We ran r2SCAN+rVV10 on PtAuSn6Bi2 [C2, no. 5] and found that its formation enthalpy is -0.09 eV atom⁻¹.
When KYSTe [R3m] is calculated with DFT-PBE, the formation enthalpy is -1.62 eV atom⁻¹.
We ran DFT-PBE on H3AlSe3 [P212121] and found that its formation enthalpy is -0.24 eV atom⁻¹.
We ran DFT-PBEsol on CO2 [Fd-3m, no. 227] (remark: doubtful: it includes the strain energy of another functional's geometry) and found that its formation enthalpy is -0.34 eV atom⁻¹.
We ran DFT-PBEsol on Mo6TlS8 [R-3, no. 148] and found that its formation enthalpy is -0.75 eV atom⁻¹.
We ran DFT-r2SCAN on cubic perovskite PbMoO3 [Pm-3m] (remark: doubtful: it includes the strain energy of another functional's geometry) and found that its formation enthalpy is -1.75 eV atom⁻¹.
We ran DFT-PBEsol on ScYAl2O6 [Fm-3m, no. 225] and found that its formation enthalpy is -3.16 eV atom⁻¹.
When gamma-Sn3N4 is calculated with DFT-PBE, the formation enthalpy is 0.23 eV atom⁻¹.
When CaCr3Ti4O12 [Im-3, no. 204] is calculated with PBE+U, the formation enthalpy is -3.05 eV atom⁻¹.
When Cs4BiTaF12 [P-3m1, no. 164] is calculated with DFT-PBEsol, the formation enthalpy is -2.93 eV atom⁻¹.
When BiPSe4 [Cmcm] is calculated with DFT-PBEsol, the formation enthalpy is -0.06 eV atom⁻¹.
When WAsBr [P-6m2, no. 187] is calculated with DFT-PBEsol (remark: doubtful: it includes the strain energy of another functional's geometry), the formation enthalpy is 0.09 eV atom⁻¹.
When Ti3VSi8 [Amm2, no. 38] is calculated with DFT-PBE (remark: doubtful: it includes the strain energy of another functional's geometry), the formation enthalpy is -0.48 eV atom⁻¹.
We ran PET-OMat-S (machine-learned potential) on Sn2Ge5C [R3m, no. 160] and found that its formation enthalpy is 0.31 eV atom⁻¹.
When W3Hf5Si6Ge2 [Pmm2, no. 25] is calculated with DFT-PBEsol, the formation enthalpy is -0.29 eV atom⁻¹.
When Gd2MnFeSi2 [P-4m2] is calculated with SevenNet-l3i5 (machine-learned potential), the formation enthalpy is -0.60 eV atom⁻¹.
We ran DFT-PBEsol on ordered Zr0.25Ti0.75Se2 [P-4m2, no. 115] and found that its formation enthalpy is -0.99 eV atom⁻¹.
We ran DFT-PBEsol on Ge2Sb2Se5 [Cm, no. 8] and found that its formation enthalpy is -0.22 eV atom⁻¹.
We ran DFT-PBEsol on Ba3Hf2SnO9 [P-3m1, no. 164] and found that its formation enthalpy is -3.05 eV atom⁻¹.
When TiMo [Pm-3m, no. 221] is calculated with DFT-r2SCAN, the formation enthalpy is -0.01 eV atom⁻¹.
We ran DFT-PBE on ordered Hf0.125Zr0.875N [C2/m, no. 12] (remark: doubtful: it includes the strain energy of another functional's geometry) and found that its formation enthalpy is -1.81 eV atom⁻¹.
We ran revPBE on ordered In0.75Ga0.25P0.25As0.75 [Pm, no. 6] (remark: doubtful: it includes the strain energy of another functional's geometry) and found that its formation enthalpy is -0.25 eV atom⁻¹.
When a 2D slab of ordered ZrSe1.5S0.5 is calculated with PET-MAD-S 1.6 (machine-learned potential), the formation enthalpy is -1.62 eV atom⁻¹.
We ran DFT-PBEsol on AgTlSe2 [I-4m2] and found that its formation enthalpy is 0.01 eV atom⁻¹.